Calculations on the (001) facet of cubic zirconium disulfide in Fd-3m, no. 227 (5.1 Å thick layer) with MS-B86bl (remark: doubtful: it includes the strain energy of another functional's geometry) yield a surface energy of 0.38 J/m².

With HLE17, we obtain for tetragonal Ir4CuAl5 in P4/mmm, no. 123 a density of states within about 0.2 eV of the Fermi level of 0.233 states/eV per atom.

Calculations on a neutral missing Cu atom (VCu) (4-fold site) in tetragonal La2PdCu3Al4 in P-4m2, no. 115 (40-atom supercell, referenced to the pure elements) with PET-OMat-S (machine-learned potential) yield a defect formation energy of 0.72 eV.

Calculations on tetragonal Nb3MoAl4 in I4mm, no. 107 with r2SCAN yield a volume of 16.7 Å³ per atom.

With HSE06, we obtain for tetragonal BaSc4Al5 in P4/mmm, no. 123 a calculated band gap of 0.00 eV.

Calculations on the (101) facet of tetragonal TaNi4Al5 in P4/mmm, no. 123 (11.2 Å thick layer) with HSE06 yield a work function of 4.37 eV.

With r2SCAN, we obtain for a Si substitutional on As (SiAs) (next to 1 Al and 3 Ga) in tetragonal Ga5Al3As8 in P-4m2, no. 115 (on 1 of 32 sublattice sites) a lattice constant a of 8.017 Å, a lattice constant c of 5.675 Å, a mean distance from the doped site to its 4 nearest neighbours of 2.393 Å and a change in volume per atom of -0.024 %.

Calculations on the (010) facet of monoclinic Ir7Rh3 in C2/m, no. 12 (7.6 Å thick layer) with r2SCAN+SOC (remark: doubtful: it includes the strain energy of another functional's geometry) yield a surface energy of 3.04 J/m².